[PBEsol] beta-Ga2O3, gallium-site lanthanum (LaGa), neutral defect on the octahedrally coordinated Ga site: La–O distance (5th to 6th nearest O atoms) = 2.42 angstrom, radial spring constant between lanthanum and the 5th to 6th closest oxygen atoms = 3.7 eV/Å²
[PBE0-D3(BJ)/SMD//B3LYP-D4 with no outer waters and a literature proton hydration energy] H⁺ release by C6H19N4⁺ in water to form its conjugate base C6H18N4, ligand, in any protonation state: triethylenetetramine (remark: the same calculation in ωB97M-V/SMD missed its lab check; the method's mean absolute error on like measurements is 3.8 log units): ionisation constant pKa at 25 °C = 12.7
[r²SCAN] cubic diamond (C), nitrogen–arsenic complex (NC–AsC), minimum-energy configuration at every charge state (remark: the pair may not be bound): double donor level (2+/+) above E_v = 1.68 eV, pressure coefficient of the (+2/+1) charge transition level with respect to the valence band edge = 10 meV/GPa, pressure coefficient of E_C − ε(+2/+1) = -5 meV/GPa
[r2SCAN+rVV10] amorphous SiCN:H dielectric whose H atomic fraction is 39% (represented by Si36N22C28H54), reaction Si-CH3 + H2O → Si-OH + CH4 of one molecule with one Si-CH3 bond, single site chosen for a low-energy transition state: bond length 1.86 Å, Si under attack with 3 N and 1 C neighbors, departing C with 3 H and 1 Si neighbors and angles to the bond of 109°, 112° and 113° (remark: the glass is a bond-switching model): computed zone-center band gap of the bare supercell before adding the molecule = 3.94 eV, computed E_g(Γ) of the cell in the reactant complex = 3.95 eV, computed zone-center band gap of the transition-state supercell = 3.92 eV, computed Γ–Γ gap of the periodic cell in the product configuration = 3.95 eV